| crystal | system | functional | remark | result |
|---|---|---|---|---|
| Ca4Bi2O(001)/Mg2NF(001) junction | - | r²SCAN+rVV10 | - | work of separation 0.65 J m⁻²; minimum atom–atom distance between film and substrate 2.47 angstrom; potential step due to the interface dipole 1.08 eV |
| ZrNi2Ga on SiGe(110) | - | r²SCAN with HSE06 band edges | this method failed its lab check | n-SBH 0.56 eV; p-SBH 0.47 eV |
| bilayer with ZnPS3 on top of GaS | - | HSE06 with r²SCAN's spin-orbit shift | - | calculated energy gap of GaS 3.297 eV; calculated energy gap of ZnPS3 3.430 eV |
| NiTe2(0001)/cubic C(111) junction | - | r²SCAN+rVV10 | - | minimum atom–atom distance between film and substrate 2.26 angstrom |
| Pb(111)/Zr-terminated 211 MAX-structured Zr2SnC(0001) stack | - | r²SCAN+rVV10 | - | work of separation 2.89 J m⁻²; work of adhesion Wad (at most 2γ_metal) 0.93 J m⁻²; contact angle 0 degrees; separation between the metal and substrate slabs 2.56 angstrom |
| Fddd TiGe2(001) on F-43m ZnTe(110) | - | r²SCAN+rVV10 with HSE06 band edges | this method failed a lab check: a barrier's change between two metals on one substrate | n-SBH 0.97 eV; p-SBH 1.06 eV |
| a-ZrO2 covered by crystalline TaAlN2 | - | r²SCAN | a learned potential made the glass; this method failed its lab check | EWF 3.720 eV |
| Al0.25Ga0.75As/GaAs0.875Sb0.125 on GaAs(001) | - | HSE06+SOC | - | ΔEc (GaAs0.875Sb0.125 relative to Al0.25Ga0.75As) -0.205 eV; ΔEv (Al0.25Ga0.75As relative to GaAs0.875Sb0.125) -0.362 eV; calculated energy gap of Al0.25Ga0.75As 1.623 eV; calculated energy gap of GaAs0.875Sb0.125 1.057 eV |
| ScAs/BeTe(001) interface | - | r²SCAN | - | energy per unit interface area 0.51 J m⁻² |
| B in place of Ga or In at the interface of In0.5Ga0.5P on GaAs(001) | 1.56×10¹⁴ per cm² | r²SCAN | - | dopant energy on the In sublattice deep inside In0.5Ga0.5P, relative to the primary interface site 0.12 eV; dopant energy on the Ga sublattice deep inside In0.5Ga0.5P, relative to the primary interface site 0.07 eV |
| Ca3Ti2O7(110)/triclinic HfZrO4(001) [baddeleyite (001)] junction | - | r²SCAN+rVV10 | - | work of separation 2.11 J m⁻²; minimum atom–atom distance between film and substrate 1.90 angstrom; potential step due to the interface dipole -1.58 eV |
| C2/m SrBi2O4(100) on Fm-3m MgO(100) | - | r²SCAN+rVV10 | - | work of separation 0.34 J m⁻²; minimum atom–atom distance between film and substrate 2.75 angstrom; potential step due to the interface dipole -0.27 eV |